Within PBE, Cd4Ca4AsP3Cl4 (P-6m2) is found to have a mixing energy relative to CdCaAsCl and CdCaPCl in the P-6m2 structure of 0.010 meV atom⁻¹.